Computed values

methylated amorphous SiO2 (a model of SiOCH), with 2.8 Si-CH3 and 1.4 OH per nm², reaction O-H* + Ni(dmap)2 → O-Ni(dmap)* + Hdmap (Ni(dmap)2 = bis(1-dimethylamino-2-propoxo)nickel) at a full inhibitor layer of (dimethylamino)trimethylsilane (bound by SiMe3(NMe2) + H* → SiC3H9* + C2H7N; 0.7 per nm²), 1.45 nm² cell / r2SCAN+rVV10 (remark: not checked against measurements; one patch of a glass that a learned potential made; the slab may have a lower form) / reaction energy (from the separated reactants to the adsorbed products): -0.14 eV / reaction energy (from the separated reactants to the separated products): 0.87 eV
OH-terminated amorphous HfO2 (6.7 OH nm⁻²), reaction O-H* + HfCl4 → O-HfCl3* + HCl at a full inhibitor layer of benzoic acid (bound by PhCOOH + OH* → C7H5O2* + H2O; 5.0 per nm²), cell footprint 1.19 nm² / optB88-vdW//r2SCAN+rVV10 (remark: not checked against measurements; from a constrained structure, not a true saddle; one patch of a glass that a learned potential made) / transition-state energy (relative to the separated reactants): 3.68 eV / activation barrier (from the adsorbed state): 4.24 eV / shift of the transition-state energy by the inhibitor (inhibited less uninhibited surface, each at its best site): 5.17 eV
bare TiN(100) surface, reaction MoO2Br2 → MoO2Br* + Br* at a full inhibitor layer of acetylacetone (enol) (bound by Hacac → C5H7O2* + ½ H2; 3.4 per nm²), less one molecule per cell,, supercell area 1.78 nm², p_gas = 10 Pa / transition-state theory on r2SCAN+rVV10 (remark: not checked against measurements; from a constrained structure, not a true saddle; the top may be a constrained point on the way into the layer; with estimated vibrations) / log10 of the reverse rate constant in s⁻¹ (400 °C): -13.7
OH-terminated amorphous Al2O3 (7.2 OH nm⁻²), MoCl5 adsorbed on a full inhibitor layer of phenylphosphonic acid (bound by PhPO3H2 + OH* → PC6H6O3* + H2O; 3.6 per nm²), supercell area 1.11 nm², p_gas = 10 Pa / transition-state theory on optB88-vdW//r2SCAN+rVV10 (remark: not checked against measurements; one patch of a glass that a learned potential made; the slab has a lower form; with estimated vibrations) / log10 of the equilibrium fractional coverage by the intact molecule, ignoring reactions (400 °C): -5.8
bare W(110) surface, reaction HfCl4 → HfCl3* + Cl* at a full inhibitor layer of (3-aminopropyl)triethoxysilane (bound by APTES → SiC7H18NO2* + C2H5O*; 1.3 per nm²), cell footprint 1.48 nm² / rev-vdW-DF2//r2SCAN+rVV10 (remark: not checked against measurements; from a constrained structure, not a true saddle; the inhibitors move aside, over an unknown barrier; the reference layer relaxed to a lower form; the top may be a constrained point on the way into the layer) / transition-state energy (relative to the separated reactants): 0.18 eV / shift of the transition-state energy by the inhibitor (inhibited less uninhibited surface, each at its best site): 2.80 eV
bare Ru(0001) surface, reaction C5H14NSi* → CH2* + C4H12NSi* at a full inhibitor layer of (dimethylamino)trimethylsilane (bound by SiMe3(NMe2) → SiC5H14N* + ½ H2; 1.9 per nm²), cell footprint 1.57 nm² / transition-state theory on rev-vdW-DF2//r2SCAN+rVV10 (remark: r2SCAN+rVV10 missed its lab check on layers' densities and losses; a lower path may exist; faster ways of decomposing weren't searched; the product can fall back, so it assumes a further step that takes 1 s; the products may lie far above their lowest places; with estimated vibrations) / log10 of the net rate per site in s⁻¹, ignoring competing reactions (150 °C): 2.5 / log10 of the net rate per site in s⁻¹, ignoring competing reactions (250 °C): 1.9 / log10 of the net rate per site in s⁻¹, ignoring competing reactions (350 °C): 1.5 / log10 of the net rate per site in s⁻¹, ignoring competing reactions (450 °C): 1.2
bare Cu(111), reaction HfCp2Me2 → Hf(C5H5)2Me* + Me* (HfCp2Me2 = bis(cyclopentadienyl)dimethylhafnium) at a full inhibitor layer of acetic acid (bound by AcOH → C2H3O2* + ½ H2; 6.7 per nm²), less one molecule per cell,, 1.48 nm² cell / optB88-vdW//r2SCAN+rVV10 (remark: not checked against measurements; the inhibitors move aside, over an unknown barrier) / reaction energy (from the separated reactants to the adsorbed products): 0.63 eV
bare Mo(110) surface, tris(tert-butoxy)(hydroxy)silane adsorbed on a full inhibitor layer of butanethiol (bound by BuSH → C4H9S* + ½ H2; 5.9 per nm²), less one molecule per cell,, supercell area 1.54 nm², p_gas = 10 Pa / transition-state theory on rev-vdW-DF2//r2SCAN+rVV10 (remark: not checked against measurements; with estimated vibrations) / log10 of the equilibrium fractional coverage by the intact molecule, ignoring reactions (250 °C): -10.0